crystal & symmetry & method & remark & volume per atom [Å^3/atom] \\
\hline
PtTiNb2S8 & P3m1 & GFN1-xTB (tight binding) & doubtful: it relaxed to a cell whose proportions differ from the given one's by over 8% & 16.2 \\
Al₄NbTi₃ & Pm & MACE-MPA-0 (machine-learned potential) & - & 16.2 \\
AlTa₄C₂As & P6̄m2 & DFT (LDA) & - & 13.9 \\
CuRu₂Nb & P4/mmm & DFT-PBEsol & - & 13.8 \\